{"formula": "Ca0.108Mg0.892O", "sg": "Fm-3m, cubic", "case": "disordered solid solution", "xc": "DFT-r2SCAN", "avg. NN spacing (Ca–O) [angstrom]": 2.25, "avg. NN spacing (Mg–O) [angstrom]": 2.13}
{"formula": "Sr0.762Ba0.238TiO3", "sg": "Pm-3m, cubic", "case": "disordered solid solution", "xc": "DFT-r2SCAN", "avg. NN spacing (Sr–O) [angstrom]": 2.78, "avg. NN spacing (Ba–O) [angstrom]": 2.81}
{"formula": "In2Se2.778O0.222", "sg": "P61, hexagonal", "case": "disordered solid solution", "xc": "r2SCAN+rVV10", "avg. NN spacing (In–Se) [angstrom]": 2.67, "avg. NN spacing (In–O) [angstrom]": 2.14}
{"formula": "CaMo0.25Se0.75O4", "sg": "I41/a, tetragonal", "case": "disordered solid solution", "xc": "DFT-r2SCAN", "avg. NN spacing (Mo–O) [angstrom]": 1.77, "avg. NN spacing (Se–O) [angstrom]": 1.65}